Computed values

Fe7Ti3O15 (space group Cc) by r2SCAN+U -> electron density of states mass 10 m_e, effective density of conduction states at 300 K 8.1e+20 per cm³, distance to the next conduction band of its spin 0.01 eV, hole density of states mass 21 m_e, effective density of valence states at 300 K 2.3e+21 per cm³, distance to the next valence band of its spin 0.09 eV
P4O7 (space group P21/c) by r2SCAN+rVV10 -> electron density of states mass 2.5 m_e, effective density of conduction states at 300 K 9.7e+19 per cm³, distance to the next conduction band 0.02 eV, hole mass 2.6 m_e, hole density of states mass 3.2 m_e, effective density of valence states at 300 K 1.5e+20 per cm³
K3Mg2PaO6 (space group C2/m) by DFT (r2SCAN) -> electron density of states mass 23 m_e, effective density of conduction states at 300 K 2.9e+21 per cm³, distance to the next conduction band 0.57 eV, hole mass 2.2 m_e, hole density of states mass 3.2 m_e, effective density of valence states at 300 K 1.4e+20 per cm³
Ce4Si3S12 (space group R3c) by DFT (r2SCAN) -> electron density of states mass 18 m_e, effective density of conduction states at 300 K 1.8e+21 per cm³, distance to the next conduction band of its spin 0.00 eV, distance to the conduction bottom of the other spin 0.59 eV, hole mass 45 m_e, hole density of states mass 11 m_e
Cs2AcBiSe4 (space group P2/m) by r2SCAN+rVV10 -> electron density of states mass 0.54 m_e, effective density of conduction states at 300 K 9.8e+18 per cm³, distance to the next conduction band 0.95 eV, hole mass 0.91 m_e, hole density of states mass 1.3 m_e, effective density of valence states at 300 K 3.5e+19 per cm³
C10H9AuBrNS (space group P-1) by r2SCAN+rVV10 -> electron density of states mass 4.4 m_e, effective density of conduction states at 300 K 2.3e+20 per cm³, distance to the next conduction band 0.24 eV, hole mass 4.3 m_e, hole density of states mass 5.5 m_e, effective density of valence states at 300 K 3.3e+20 per cm³
TaIrCuAl (space group F-43m) by DFT (r2SCAN) -> electron density of states mass 0.76 m_e, effective density of conduction states at 300 K 1.7e+19 per cm³, distance to the next conduction band 0.15 eV, hole mass 1.0 m_e, hole density of states mass 5.4 m_e, effective density of valence states at 300 K 3.2e+20 per cm³
NaIn2WF8 (space group C2/m) by r2SCAN+U -> electron density of states mass 1.9 m_e, effective density of conduction states at 300 K 6.6e+19 per cm³, distance to the next conduction band of its spin 0.54 eV, hole mass 1.2 m_e, hole density of states mass 4.9 m_e, effective density of valence states at 300 K 2.7e+20 per cm³
SnCl4·2H2O (space group Pbcn) by r2SCAN+rVV10 -> electron density of states mass 0.68 m_e, effective density of conduction states at 300 K 1.4e+19 per cm³, distance to the next conduction band 0.22 eV, hole mass 2.4 m_e, hole density of states mass 4.5 m_e, effective density of valence states at 300 K 2.4e+20 per cm³
alpha-Mn2O3 (space group Pbca) by r2SCAN+U -> electron density of states mass 1.3 m_e, effective density of conduction states at 300 K 3.5e+19 per cm³, distance to the next conduction band of its spin 0.09 eV, distance to the conduction bottom of the other spin 2.16 eV, hole mass 3.9 m_e, hole density of states mass 2.7 m_e
BaDy2O4 (space group Pnma) by DFT (r2SCAN) -> electron density of states mass 0.71 m_e, effective density of conduction states at 300 K 1.5e+19 per cm³, distance to the next conduction band 0.42 eV, hole mass 3.0 m_e, hole density of states mass 3.2 m_e, effective density of valence states at 300 K 1.4e+20 per cm³
LiWF6 (space group P-1) by r2SCAN+U -> electron density of states mass 14 m_e, effective density of conduction states at 300 K 1.3e+21 per cm³, distance to the next conduction band of its spin 0.01 eV, distance to the conduction bottom of the other spin 0.47 eV, hole mass 15 m_e, hole density of states mass 7.9 m_e
Bi2MgPdO6 (space group P21/c) by DFT (r2SCAN) -> electron density of states mass 1.7 m_e, effective density of conduction states at 300 K 5.4e+19 per cm³, distance to the next conduction band 0.00 eV, hole mass 2.5 m_e, hole density of states mass 4.3 m_e, effective density of valence states at 300 K 2.2e+20 per cm³
LuTaO4 (space group P21/c) by DFT (r2SCAN) -> electron density of states mass 5.2 m_e, effective density of conduction states at 300 K 3e+20 per cm³, distance to the next conduction band 0.00 eV, hole mass 2.5 m_e, hole density of states mass 4.0 m_e, effective density of valence states at 300 K 2e+20 per cm³
Tl2MnIn2Cl6 (space group C2/m) by r2SCAN+U+rVV10 -> electron density of states mass 0.63 m_e, effective density of conduction states at 300 K 1.3e+19 per cm³, distance to the next conduction band of its spin 0.39 eV, hole mass 1.1 m_e, hole density of states mass 1.9 m_e, effective density of valence states at 300 K 6.6e+19 per cm³
Mg3CrH8 (space group P212121) by DFT (r2SCAN) -> electron density of states mass 6.4 m_e, effective density of conduction states at 300 K 4.1e+20 per cm³, distance to the next conduction band 0.00 eV, hole mass 4.4 m_e, hole density of states mass 10 m_e, effective density of valence states at 300 K 8.2e+20 per cm³
ordered FrI0.25Cl0.75 (space group Cmmm) by r2SCAN+rVV10 -> electron density of states mass 0.35 m_e, effective density of conduction states at 300 K 5.2e+18 per cm³, distance to the next conduction band 0.74 eV, hole mass 4.0 m_e, hole density of states mass 5.7 m_e, effective density of valence states at 300 K 3.5e+20 per cm³
Ca2AlOsO6 (space group P21/c) by DFT (r2SCAN) -> electron density of states mass 2.7 m_e, effective density of conduction states at 300 K 1.1e+20 per cm³, distance to the next conduction band of its spin 0.26 eV, hole mass 2.1 m_e, hole density of states mass 2.2 m_e, effective density of valence states at 300 K 8.1e+19 per cm³
C6H14N4 (space group C2/c) by r2SCAN+rVV10 -> electron density of states mass 7.6 m_e, effective density of conduction states at 300 K 5.3e+20 per cm³, distance to the next conduction band 0.00 eV, hole mass 4.3 m_e, hole density of states mass 3.7 m_e, effective density of valence states at 300 K 1.8e+20 per cm³
andremeyerite BaFe2Si2O7 by r2SCAN+U -> electron density of states mass 0.31 m_e, effective density of conduction states at 300 K 4.4e+18 per cm³, distance to the next conduction band of its spin 0.32 eV, distance to the conduction bottom of the other spin 0.12 eV, hole mass 6.0 m_e, hole density of states mass 7.8 m_e
FeAu2ScO6 (space group C2/c) by r2SCAN+U -> electron density of states mass 1.8 m_e, effective density of conduction states at 300 K 6.2e+19 per cm³, distance to the next conduction band of its spin 0.25 eV, hole mass 2.5 m_e, hole density of states mass 6.1 m_e, effective density of valence states at 300 K 3.7e+20 per cm³
CsLiPuCl5 (space group C2/c) by r2SCAN+rVV10 -> electron density of states mass 9.1 m_e, effective density of conduction states at 300 K 6.9e+20 per cm³, distance to the next conduction band of its spin 0.00 eV, distance to the conduction bottom of the other spin 1.62 eV, hole mass 39 m_e, hole density of states mass 14 m_e
ordered Sn0.5Ge0.5Te (space group R3m) by r2SCAN+rVV10 -> electron density of states mass 0.92 m_e, effective density of conduction states at 300 K 2.2e+19 per cm³, distance to the next conduction band 1.30 eV, hole mass 0.38 m_e, hole density of states mass 1.2 m_e, effective density of valence states at 300 K 3.5e+19 per cm³
Nd4Ge3S12 (space group R3c) by DFT (r2SCAN) -> electron density of states mass 7.1 m_e, effective density of conduction states at 300 K 4.7e+20 per cm³, distance to the next conduction band 0.00 eV, hole mass 1.9 m_e, hole density of states mass 3.4 m_e, effective density of valence states at 300 K 1.6e+20 per cm³